When NiAsTe (P21/c) is calculated with DFT-r2SCAN, the Fermi-level density of states g(E_F) in the presence of SOC is 0.57 per eV per atom.
We ran r2SCAN+rVV10 on BiMgAuTe3 (bismuth magnesium gold telluride) (P21/m) and found that its Fermi-level density of states g(E_F) in the presence of SOC is 0.30 per eV per atom.
We ran r2SCAN+rVV10 on AuF5 (C2/c) and found that its Fermi-level density of states g(E_F) in the presence of SOC is 0.59 per eV per atom.
When La6Ir3Se (lanthanum iridium selenide) (P21/m) is calculated with DFT-r2SCAN, the Fermi-level density of states g(E_F) in the presence of SOC is 0.59 per eV per atom.
We ran DFT-r2SCAN on MnCoPtAl (F-43m) and found that its Fermi-level density of states g(E_F) in the presence of SOC is 0.21 per eV per atom and its E_coh (SOC) is 4.85 eV/atom.
We ran DFT-r2SCAN on Ba4PdSn intermetallic (C2/c) and found that its Fermi-level density of states g(E_F) in the presence of SOC is 0.67 per eV per atom.
When Ca2Pt3Ge (calcium platinum germanide) (R-3m) is calculated with DFT-r2SCAN, the Fermi-level density of states g(E_F) in the presence of SOC is 0.47 per eV per atom.
We ran DFT-r2SCAN on Zr4PdAu intermetallic (P4/mmm) and found that its Fermi-level density of states g(E_F) in the presence of SOC is 0.57 per eV per atom.
We ran DFT-r2SCAN on TaWB2 (tantalum tungsten boride) (Pmc21) and found that its Fermi-level density of states g(E_F) in the presence of SOC is 0.34 per eV per atom and its E_coh (SOC) is 7.50 eV/atom.
When Ca2Ni4ZnSn3 (P-4m2) is calculated with DFT-r2SCAN, the Fermi-level density of states g(E_F) in the presence of SOC is 0.59 per eV per atom.
When Ti5Fe4Ir (P4/mmm) is calculated with DFT-r2SCAN, the Fermi-level density of states g(E_F) in the presence of SOC is 0.55 per eV per atom and the E_coh (SOC) is 5.19 eV/atom.
We ran DFT-r2SCAN on CaMg9Pt2 intermetallic (I41/amd) and found that its Fermi-level density of states g(E_F) in the presence of SOC is 0.57 per eV per atom and its E_coh (SOC) is 2.69 eV/atom.